First-principles data

Cu₂Lu₂O₅ (110) surface [Pna2₁], CuO-terminated, with half a plane of Lu, O and Lu beneath / DFT-r2SCAN / E_SS − E_V (filled surface states): 0.58 eV / energy separation of unfilled surface states below the conduction-band bottom: 0.52 eV / scalar surface stress ½ Tr f (positive if tensile): 0.0 N/m
pseudobrookite-type Ga₂O₅Ti (011) surface, terminated by half a plane of O, with GaTiO beneath, from the bulk band edges / DFT-r2SCAN / conduction band minimum below the vacuum level: 3.94 eV
O₆Si₂Zr [C2/c], self-localized electron / DFT-r2SCAN / stabilisation energy of the self-trapped state: 0.96 eV / trap level below the conduction band edge: 2.25 eV / structural distortion energy ΔE_dist: 1.29 eV / hopping energy barrier E_hop: 0.10 eV
InP (indium phosphide), silicon-vacancy pair (SiIn–VP) / DFT-r2SCAN / (3+/2+) thermodynamic transition level above the valence band edge: -0.19 eV / (2+/+) thermodynamic transition level above the valence band edge: 0.29 eV / (+/0) thermodynamic transition level above the valence band edge: 0.56 eV
KLi₄NbO₅ [P1̄], lithium monovacancy (VLi), Wyckoff 2i, x = 0.16, y = -0.0, z = 0.38, growth conditions giving the defect its lowest formation energy / r2SCAN with HSE06 band edges (remark: further charges may be stable) / defect formation energy of the +1 charge state for E_F at the valence band edge: 1.57 eV / defect formation energy of the 0 charge state for E_F at the valence band edge: 1.28 eV / defect formation energy of the -1 charge state for E_F at the valence band edge: 2.84 eV
melilite-type Ge₂MgO₇Sr₂, substitutional nitrogen on the oxygen site (NO), Wyck. 2c, x/a = 0, y/b = 0.5, z/c = 0.82 / DFT-HSE06 / (0/-) thermodynamic transition level above the valence band edge: 2.33 eV / (0/-) thermodynamic transition level below the conduction band edge: 3.16 eV
Ba4Hf3O10 [I4/mmm], (100) surface, ending in Ba4Hf3O10 over Ba4Hf3O10, from the bulk band edges / DFT-HSE06 / ionization energy: 5.34 eV
alpha-quartz silica [P3₂21], carbon-gallium pair (CO–GaSi) / DFT-HSE06 (remark: C_O–Ga_Si(-3) may not be converged; C_O–Ga_Si can rearrange into a lower defect) / binding energy of the complex (C_O²⁻ + Ga_Si⁻ ⇌ (C_O–Ga_Si)³⁻, positive means attraction): -1.43 eV